Simulation summary

compound & symmetry & method & lowest q = 0 optical phonon frequency ν_opt (minus sign if imaginary) [1/cm] \\
\hline
InGaSSe & P63mc & LDA & 19.96 \\